Simulation summary

PBEsol on r2SCAN+rVV10 geometries run on capacitor stack at 0 V (film: wurtzite Al0.67Sc0.33N (0001), both electrodes: Ru (0001)), 8 cation planes thick, ordered alloy with zigzag chains of the rarer cation, hcp Ru strained to fit the film, abrupt single-domain model, with 1 N added for each outermost cation at its top interface, polarized toward the top interface (remark: not checked against measurements; includes any change in the interface's reconstruction) finished: uncorrected E_form relative to the stoichiometric interface, with the nitrogen chemical potential set by N2 at 0 K = -1.01 eV per N added
PBEsol with a finer k-mesh on r2SCAN+rVV10 geometries run on a shorted capacitor of polar (Pca21) ZrO2 (111) between Ru(0001) electrodes, 6 cation planes thick, hcp Ru strained to fit the film, abrupt single-domain model, polarization counted from cubic fluorite, with 1/2 N added for each outermost cation at its top interface, polarized toward the top interface (remark: not checked against measurements; includes any change in the interface's reconstruction) finished: uncorrected E_form relative to the stoichiometric interface, with the nitrogen chemical potential set by N2 at 0 K = -1.14 eV per N added